First-principles data

formula	symmetry	system	theory	work function [eV]
BaRh2B2	I4/mmm, tetragonal	(001) surface	r²SCAN	2.10